Calculations on the (01-1) surface of Zn2GaF7 [P-1] with r²SCAN yield a surface energy per unit area of 0.48 J/m^2.

With HSE06, we obtain for In2HfO5 [Cmcm, orthorhombic] a calculated smallest valence-to-conduction band separation at the same k-point of 4.16 eV and a bandgap calculated with spin–orbit coupling (SOC) of 4.05 eV.

Calculations on Ba3BeO4 [R-3c, rhombohedral] with SCAN yield a magnetic moment per atom of 0.00 μ_B/atom.

Calculations on a sodium-on-cadmium substitution in MgCd4Te5 [I-4m2, tetragonal] with r2SCAN+rVV10, against HSE06's band edges yield a distance of the deepest charge transition level from the closer band edge of 0.25 eV and a dopant acceptor ionization energy E_A − E_V of 0.25 eV.